Simulation summary

Within DFT-r2SCAN, Se substituting for Pd in kotulskite (PdTe) (P63/mmc) (1 in 16) is found to have a density of states within about 0.4 eV of the Fermi level of 0.521 states/eV per atom.

In substituting for Al (site 4 of 6) in AgCu3Al6 (P3m1) (1 in 24) was studied in DFT-r2SCAN, where its density of states within about 0.4 eV of the Fermi level equals 0.246 states/eV per atom.

MnPdNiGa (I-4m2) was studied in DFT-r2SCAN, where its density of states within about 0.4 eV of the Fermi level equals 0.383 states/eV per atom, its spin polarisation near the Fermi level equals -4.38 % and its largest spin moment on one atom equals 3.934 μB.

Ag substituting for Au in Ba5Au2Ga (Fmmm) (1 in 8) was studied in DFT-r2SCAN, where its density of states within about 0.4 eV of the Fermi level equals 0.976 states/eV per atom.

Within SOGGA, neutral nitrogen in an interstitial position (Nᵢ) in cubic Cu₇CaO₁₂ (Im-3) (40-site supercell) is found to have a density of states within about 0.4 eV of the Fermi level of 0.485 states/eV per atom.

Within DFT (LDA), Sc4SnGeSe2 (P2/m) is found to have a density of states within about 0.4 eV of the Fermi level of 0.361 states/eV per atom.

Aluminum incorporated on the iron sublattice (Al_{Fe}) in tetragonal NiFe₂W (P4/mmm) (sublattice concentration 1/16) was studied in r2SCAN+rVV10, where its density of states within about 0.4 eV of the Fermi level equals 0.725 states/eV per atom, its spin polarisation near the Fermi level equals 10.23 %, its net spin moment of the cell equals 15.16 μB and its largest spin moment on one atom equals 2.215 μB.

tetragonal Ga₂Pt₉Fe (P4/mmm) was studied in DFT-PBEsol (remark: not the ground state), where its density of states within about 0.4 eV of the Fermi level equals 0.703 states/eV per atom, its spin polarisation near the Fermi level equals -1.31 % and its largest spin moment on one atom equals 3.369 μB.

Within DFT-r2SCAN, a neutral aluminum-on-hafnium antisite defect (Al_{Hf}) in rhombohedral AlCr₃Hf₂ (R-3m) (24-site supercell) is found to have a density of states within about 0.4 eV of the Fermi level of 0.979 states/eV per atom.

RuFeIrSi (F-43m) was studied in TM, where its density of states within about 0.4 eV of the Fermi level equals 0.683 states/eV per atom, its spin polarisation near the Fermi level equals -58.16 % and its largest spin moment on one atom equals 3.076 μB.

Within r2SCAN-L, HgGeTe (P3m1) is found to have a density of states within about 0.4 eV of the Fermi level of 0.130 states/eV per atom.

Tin incorporated on the bismuth sublattice (Sn_{Bi}) (4-fold site) in monoclinic Bi₂PdLa (C2/m) (sublattice concentration 1/16) was studied in BEEF-vdW, where its density of states within about 0.4 eV of the Fermi level equals 0.557 states/eV per atom.

Arsenic incorporated on the molybdenum sublattice (As_{Mo}) (site 1 of 2) in trigonal MoN (P31c) (sublattice concentration 1/24) was studied in HSE03, where its density of states within about 0.4 eV of the Fermi level equals 0.319 states/eV per atom.

Within DFT-PBEsol, titanium incorporated on the tin sublattice (Ti_{Sn}) in orthorhombic SnZr₃N (Cmcm) (sublattice concentration 1/6) is found to have a density of states within about 0.4 eV of the Fermi level of 0.599 states/eV per atom.

Within r2SCAN+SOC, a neutral Ta-on-Mo antisite (next to 4 Mo and 4 Ta) in Ta5Mo3 (Pmm2) (32-atom cell) is found to have a density of states within about 0.4 eV of the Fermi level of 0.916 states/eV per atom.

Hf4Zr4CN (C2/m) was studied in DFT-PBEsol, where its density of states within about 0.4 eV of the Fermi level equals 0.841 states/eV per atom, its shear modulus (Hill average) equals 46.97 GPa, its Young's modulus (Hill average) equals 125.6 GPa, its highest zone-centre vibration of the computed cell equals 611.1 cm⁻¹, its energy of mixing from Hf2Zr2N and Hf2Zr2C in the P-3m1 structure equals -10.88 meV/atom and its Poisson's ratio (Hill average) equals 0.338.